formula, space group, method, spectral reflectance R(λ) at 450 nm [%], spectral reflectance R(λ) at 550 nm [%], spectral reflectance R(λ) at 633 nm [%], spectral reflectance R(λ) at 650 nm [%]
SmRhGe, "Pnma, orthorhombic", DFT-r2SCAN, 44, 46, 45, 44